| compound | symmetry | method | result |
|---|---|---|---|
| GeN2Ti3 | P63/mmc, #194 | DFT (r2SCAN) | relative width of the superconducting gap distribution on the Fermi surface in r2SCAN, with any spin-orbit coupling correction 54 %; r2SCAN London penetration depth λL in the clean limit, including any SOC correction 67 nm; coherence length ξ of the defect-free superconductor from r2SCAN, with any correction for spin-orbit interaction 108 nm; product λ⟨ω²⟩ of EPC constant and mean square phonon frequency in r2SCAN, with any SOC correction 857 meV²; r2SCAN logarithmically averaged phonon energy ħω_log, with the spin-orbit coupling correction if any 31.3 meV |
| Ga5GeRu6 | Cmmm, #65 | DFT (r2SCAN) | relative width of the superconducting gap distribution on the Fermi surface in r2SCAN, with any spin-orbit coupling correction 75 %; r2SCAN London penetration depth λL in the clean limit, including any SOC correction 40 nm; coherence length ξ of the defect-free superconductor from r2SCAN, with any correction for spin-orbit interaction 89 nm; product λ⟨ω²⟩ of EPC constant and mean square phonon frequency in r2SCAN, with any SOC correction 163 meV²; ω_log 12.0 meV |
| CuOTi3 | Cmcm, #63 | DFT (r2SCAN) | relative width of the superconducting gap distribution on the Fermi surface in r2SCAN, with any spin-orbit coupling correction 56 %; r2SCAN London penetration depth λL in the clean limit, including any SOC correction 87 nm; coherence length ξ of the defect-free superconductor from r2SCAN, with any correction for spin-orbit interaction 85 nm; product λ⟨ω²⟩ of EPC constant and mean square phonon frequency in r2SCAN, with any SOC correction 327 meV²; r2SCAN logarithmically averaged phonon energy ħω_log, with the spin-orbit coupling correction if any 16.8 meV |
| N2V3 | R-3c, #167 | DFT (r2SCAN) | relative width of the superconducting gap distribution on the Fermi surface in r2SCAN, with any spin-orbit coupling correction 26 %; r2SCAN London penetration depth λL in the clean limit, including any SOC correction 76 nm; coherence length ξ of the defect-free superconductor from r2SCAN, with any correction for spin-orbit interaction 19 nm; product λ⟨ω²⟩ of EPC constant and mean square phonon frequency in r2SCAN, with any SOC correction 1159 meV²; ω_log 32.0 meV |
| N3Y2Zr | P-3m1, #164 | DFT (r2SCAN) | relative width of the superconducting gap distribution on the Fermi surface in r2SCAN, with any spin-orbit coupling correction 45 %; r2SCAN London penetration depth λL in the clean limit, including any SOC correction 50 nm; coherence length ξ of the defect-free superconductor from r2SCAN, with any correction for spin-orbit interaction 824 nm; product λ⟨ω²⟩ of EPC constant and mean square phonon frequency in r2SCAN, with any SOC correction 772 meV²; r2SCAN logarithmically averaged phonon energy ħω_log, with the spin-orbit coupling correction if any 36.2 meV |
| ZrNbC2 | R-3m | DFT (r2SCAN) | relative width of the superconducting gap distribution on the Fermi surface in r2SCAN, with any spin-orbit coupling correction 32 %; r2SCAN London penetration depth λL in the clean limit, including any SOC correction 44 nm; coherence length ξ of the defect-free superconductor from r2SCAN, with any correction for spin-orbit interaction 88 nm; product λ⟨ω²⟩ of EPC constant and mean square phonon frequency in r2SCAN, with any SOC correction 1287 meV²; ω_log 32.3 meV |
| AlN2Zr3 | P63/mmc, #194 | DFT (r2SCAN) | relative width of the superconducting gap distribution on the Fermi surface in r2SCAN, with any spin-orbit coupling correction 33 %; r2SCAN London penetration depth λL in the clean limit, including any SOC correction 88 nm; coherence length ξ of the defect-free superconductor from r2SCAN, with any correction for spin-orbit interaction 217 nm; product λ⟨ω²⟩ of EPC constant and mean square phonon frequency in r2SCAN, with any SOC correction 604 meV²; r2SCAN logarithmically averaged phonon energy ħω_log, with the spin-orbit coupling correction if any 27.8 meV |
| N8Sc3Zr5 | R-3m, #166 | DFT (r2SCAN) | relative width of the superconducting gap distribution on the Fermi surface in r2SCAN, with any spin-orbit coupling correction 42 %; r2SCAN London penetration depth λL in the clean limit, including any SOC correction 38 nm; coherence length ξ of the defect-free superconductor from r2SCAN, with any correction for spin-orbit interaction 116 nm; product λ⟨ω²⟩ of EPC constant and mean square phonon frequency in r2SCAN, with any SOC correction 1147 meV²; ω_log 35.8 meV |
| La7Pd3 | P63mc, #186 | DFT (r2SCAN) | relative width of the superconducting gap distribution on the Fermi surface in r2SCAN, with any spin-orbit coupling correction 16 %; r2SCAN London penetration depth λL in the clean limit, including any SOC correction 143 nm; coherence length ξ of the defect-free superconductor from r2SCAN, with any correction for spin-orbit interaction 51 nm; twice the first moment of the Eliashberg function α²F(ω) 52.9 meV²; r2SCAN logarithmically averaged phonon energy ħω_log, with the spin-orbit coupling correction if any 6.9 meV |
| AsSc5Se4 | Immm, #71 | DFT (r2SCAN) | relative width of the superconducting gap distribution on the Fermi surface in r2SCAN, with any spin-orbit coupling correction 64 %; r2SCAN London penetration depth λL in the clean limit, including any SOC correction 48 nm; coherence length ξ of the defect-free superconductor from r2SCAN, with any correction for spin-orbit interaction 168 nm; product λ⟨ω²⟩ of EPC constant and mean square phonon frequency in r2SCAN, with any SOC correction 192 meV²; ω_log 15.4 meV |
| CaP2Pd4 | P42/mnm, #136 | DFT (r2SCAN) | relative width of the superconducting gap distribution on the Fermi surface in r2SCAN, with any spin-orbit coupling correction 62 %; r2SCAN London penetration depth λL in the clean limit, including any SOC correction 63 nm; coherence length ξ of the defect-free superconductor 255 nm; product λ⟨ω²⟩ of EPC constant and mean square phonon frequency in r2SCAN, with any SOC correction 203 meV²; r2SCAN logarithmically averaged phonon energy ħω_log, with the spin-orbit coupling correction if any 14.2 meV |
| CO2Ti6 | P-31m, #162 | DFT (r2SCAN) | relative width of the superconducting gap distribution on the Fermi surface in r2SCAN, with any spin-orbit coupling correction 19 %; r2SCAN London penetration depth λL in the clean limit, including any SOC correction 95 nm; coherence length ξ of the defect-free superconductor from r2SCAN, with any correction for spin-orbit interaction 10 nm; product λ⟨ω²⟩ of EPC constant and mean square phonon frequency in r2SCAN, with any SOC correction 871 meV²; ω_log 23.3 meV |